Calculations on Cu dissolved in tetragonal molybdenum silicide MoSi2 in I4/mmm, tetragonal (chemical potentials bounded by the elemental phases or spontaneous vacancy formation, competing compounds not considered) with PBEsol on r2SCAN geometries (remark: not checked against measurements; may not be converged with the cell's size; this route is in doubt) yield an equilibrium activation energy for diffusion by the interstitial mechanism, relative to its most stable site (Mo-rich limit) of 5.74 eV and an equilibrium activation energy for diffusion by the interstitial mechanism, relative to its most stable site (Si-rich limit) of 4.96 eV.

Calculations on the reaction RuO4 → RuO3* + O* at a full inhibitor layer of methanethiol (bound by MeSH → CH3S* + ½ H2; 6.1 per nm²), less one molecule per cell, on clean Cu(111) (cell footprint 1.48 nm², gas pressure set to 10 Pa) with transition-state theory on optB88-vdW//r2SCAN+rVV10 (remark: not checked against measurements; an unconfirmed saddle; the inhibitors move aside, over an unknown barrier; the product can fall back, so it assumes a further step that takes 1 s; with estimated vibrations) yield a log10 of net reaction events per site per second at 150 °C, disregarding competing reactions of -11.0, a log10 of net reaction events per site per second at 250 °C, disregarding competing reactions of -8.8 and a log10 of net reaction events per site per second at 350 °C, disregarding competing reactions of -7.2.

With PBE0-D3(BJ)/SMD//B3LYP-D4, we obtain for the aqueous reaction H2O + SiCl2(OH)2 → HCl + SiCl(OH)3 (undissociated molecules at 1 mol/L in pure water, no explicit solvent) (remark: checked against only a few measurements) a ΔG at 25 °C of -12.1 kJ/mol.

With B2GP-PLYP-D3(BJ)//ωB97X-D3(BJ), we obtain for the gas-phase ion-pair formation e⁻ + InCl(NEtMe) → In(NEtMe)⁺ + Cl⁻ + e⁻ (remark: not checked against measurements) a thermochemical reaction threshold ΔE(0 K) of 5.67 eV.

Calculations on amorphous In2O3 containing one interstitial N2 molecule (EF = E_CBM, with respect to N2(g), site bordering a void, geometry at charge 0: N2 molecule, one N with d(N–In) = 2.60 Å, the other without metal bonds) with DD-PBE0 (remark: a learned potential made the glass; not checked against measurements; without dispersion; one site in one model) yield a formation energy of the defect in the 0 charge state of 1.78 eV.

With ωB97X-D3(BJ), we obtain for gaseous ZrCl(OMe)2⁻ (singlet, anion of: chlorodimethoxozirconium) a r(Zr-Cl) of 2.437 Å, a Zr(center)–O(ligand) distance of 1.940 Å, a smallest Cl–Zr–O valence angle of 120 °, a widest Cl–Zr–O angle of 121 ° and an O-Zr-O bond angle of 118 °.

Calculations on Mg migration by the interstitial mechanism in diamond cubic Si in Fd-3m (path: the lowest for long-range travel, charge +2) with DFT (PBEsol) yield a diffusion barrier of 1.04 eV.

With DFT (PBEsol), we obtain for substitutional titanium in bcc W (remark: this method missed its lab check) an Ω_rel of -0.7 Å^3, a rate of change of formation energy with (110) in-plane biaxial tensile strain of 16 meV/% and a formation energy change per unit tensile strain under [100] uniaxial stress of 6 meV/%.